DFT results

1. (010)-oriented orthorhombic BeZnSe$_{2}$ surface [Pmc2$_{1}$, #26], 19.8 Å film: r2SCAN meta-GGA ionization potential 5.9 eV
2. (010)-oriented monoclinic YWN$_{3}$ surface [C2/m, #12], 7.1 Å film: MS-PBEl ionization potential 4.5 eV
3. (100)-oriented monoclinic Ba$_{2}$SrB$_{2}$O$_{6}$ surface [C2/m, #12], 8.5 Å film: WC ionization potential 3.9 eV
4. (010)-oriented orthorhombic VNbO$_{4}$ surface [Pbcn, #60], 17.2 Å film: HSE06 hybrid DFT (remark: doubtful: the cells may differ in a second way, such as a distortion that only some of them made, so their differences needn't come from the stated change) ionization potential 5.5 eV